Computed values

Q: What does LAK ΔSCF on r2SCAN geometries give for an O atom (of a hydroxyl; neighbours In at 2.19 Å (which has 6 O), In at 2.20 Å (6 O), In at 2.32 Å (5 O); H at 1.005 Å; 1.01 Å from the defect) at interstitial H (charge +1; as a hydroxyl; nearest metals Ga at 2.6 Å, Zn at 2.6 Å, In at 2.7 Å, In at 2.7 Å and In at 2.7 Å) in amorphous In-Ga-Zn-O (In:Ga:Zn = 2:3:1) (remark: a learned potential made the glass; the structure isn't a minimum in HSE06; includes a lasting rearrangement of the glass; without the cell's charged background, about 0.2 eV higher per unit of positive charge)?
A: The O 1s core-level binding energy shift relative to the O average in the defect-free film is 1.01 eV.

Q: What does r2SCAN ΔSCF on HSE06 geometries give for an O atom (bonded to 1 H at 0.96 Å and 2 Al at 1.82 to 1.98 Å; bonded to the added H; 3.2 Å into the amorphous Al2O3 from the interface at the Si face (0001) of 4H-SiC) at interstitial H (charge +1; 4.0 Å into the amorphous Al2O3 from the interface at the Si face (0001) of 4H-SiC) in a stack of Al2O3 on (0001)-oriented SiC (4H polytype) (remark: atoms' shifts narrowly missed their lab check; one small model of the interface)?
A: The O 1s core-level shift relative to the same atom in the defect-free structure is 3.56 eV.

Q: What does PBEsol ΔSCF on r2SCAN+rVV10 geometries give for an O atom (bonded to H and C, and to In of the surface; donating an H bond to O) of intact adsorbed MeOH on adsorbate-free In2O3(111) in the bixbyite structure (at a coverage of 0.56/nm²) (remark: not checked against measurements)?
A: The O 1s core-level shift relative to O bonded to H and C in gas-phase methanol is -0.92 eV.

Task: estimate the r2SCAN ΔSCF result for an O atom (neighbours Ga at 1.84 Å (which has 4 O), Zn at 1.99 Å (4 O), In at 2.11 Å (6 O); 2.58 Å from the defect) at an O vacancy (charge 0; the missing O was bonded to 2 Ga and 1 Zn; nearest metals Ga at 1.5 Å, Ga at 1.6 Å, Zn at 2.2 Å, Zn at 3.6 Å and Zn at 3.6 Å) in amorphous In-Ga-Zn-O (In:Ga:Zn = 1:4:1) (remark: not checked against measurements; a learned potential made the glass).
Answer: O 1s core-level binding energy shift relative to the O average in the defect-free film -0.32 eV